1. Pt₂B (P6₃/mmc, #194), (101̄0) face, top layer Pt₂B, then Pt₂B: r2SCAN meta-GGA directionally averaged tensile surface stress 1.4 N/m
2. cesium dithionate (P6₃mc, #186), (101̄0) face, top layer half a layer of Cs, then O: r2SCAN meta-GGA directionally averaged tensile surface stress 0.1 N/m
3. Ho2Ni2In (Cmmm), (001) surface, ending in half a plane of Ho over Ni2In: r2SCAN meta-GGA directionally averaged tensile surface stress 1.0 N/m
4. HfBiSbO₆ (P3̄1c, #163), (101̄2) face, top layer 2 O, then O: r2SCAN meta-GGA directionally averaged tensile surface stress 0.2 N/m
5. Hf2Co3Si4 (Pbcn), (100) surface, ending in half a plane of Co over Si: r2SCAN meta-GGA directionally averaged tensile surface stress 1.7 N/m
6. Ga₂Rh₅As (Pbam, #55), (201) face, top layer RhGa, then Rh: r2SCAN meta-GGA directionally averaged tensile surface stress 3.1 N/m
7. In₂Se₅ (C2/m, #12), (112̄) face, top layer Se, then In: r2SCAN+rVV10 directionally averaged tensile surface stress -0.1 N/m
8. Nb₆O (C2/m, #12), (001) face, top layer half a layer of O, then 2 Nb: r2SCAN meta-GGA directionally averaged tensile surface stress 2.7 N/m